## Ru at the Σ = 9 (114)[1-10] symmetric tilt grain boundary in bcc Mo, 1.19 solute atoms per nm²
GGA-PBEsol results
remark: the same calculation in r2SCAN missed its lab check
segregation energy from its most stable site in bulk Mo (negative if bound) (most stable site): -1.11 eV